Within one-shot HSE06 on r2SCAN+rVV10 orbitals and geometries, a free-standing (101) slab of tetragonal (P42/nmc) Hf0.5Zr0.5O2 with 3 cation layers (indexed on a 3.6 × 3.6 × 5.2 Å cell, Hf and Zr in alternate planes, in-plane lattice relaxed, with areas as cut, bare) (remark: not checked against measurements) is found to have a surface energy γ (mean of both faces) of 0.88 J m⁻².
a freestanding (001)-oriented film of GeO2 in the α-PbO2 structure (Pbcn, 4 cation layers thick) (indexed on a 4.3 × 5.3 × 4.8 Å cell, bare) was studied in r2SCAN on r2SCAN+rVV10 geometries (remark: not checked against measurements), where its surface energy γ (mean of both faces) equals 1.42 J m⁻² and its energy difference ΔE relative to the bulk tetragonal rutile (P42/mnm) phase equals 616.1 meV per cation.
a free-standing (100) film of 6 cation layers cut from antipolar orthorhombic (Pbca) ZrO2 (indexed on a 10.1 × 5.3 × 5.1 Å cell, at +1.5% biaxial strain, bare) was studied in LDA on r2SCAN+rVV10 geometries (remark: not checked against measurements; it may have no barrier to the lower form; only metastable), where its surface energy γ (mean of both faces, relative to the equally strained crystal) equals 1.84 J m⁻², its ΔE vs. unstrained bulk m-phase (P21/c) equals 598.0 meV per cation and its magnitude of the vacuum-level step across the film equals 0.00 eV.
a free-standing fluorite (Fm-3m) CeO2(111) slab with 5 cation layers (with 3 × (O replaced by 2 F) on each face per 51 Å² cell) was studied in one-shot HSE06 on r2SCAN+rVV10 orbitals and geometries (remark: not checked against measurements), where its surface energy γ (mean of both faces, relative to the crystal and free HF and H2O at 0 K) equals -0.39 J m⁻², its energy relative to the bulk cubic (fluorite, Fm-3m) phase and free HF and H2O at 0 K equals -124.3 meV per cation, its formation energy of the F-substituted slab from the clean slab and HF with loss of H2O, per O replaced by 2 F (negative if favourable) equals -1.266 eV and its IP − IP_bare (each from the bulk valence band edge and averaged over both faces) equals 1.03 eV.